DFT results

Si(110), with one H on each top Si atom, then modified (added HF: 1.6 per nm²), recoil ejection of SiHF2 from the surface, kick along the outward normal to the group SiHF2 as a whole, which has 1 Si-Si bond to the surface and whose Si lies 0.91 Å below the highest atom, 1.25 nm² cell at 0 K, one trajectory after a recoil of 4.869 eV
functional: r²SCAN molecular dynamics
E_kin,⊥(SiHF₂) at t = 14.8 fs: 4.17 eV
E_kin,⊥(SiHF₂) at t = 29.8 fs: 3.15 eV
E_kin,⊥(SiHF₂) at t = 47.8 fs: 2.15 eV
E_kin,⊥(SiHF₂) at t = 70.3 fs: 1.25 eV
E_kin,⊥(SiHF₂) at t = 103.3 fs: 0.45 eV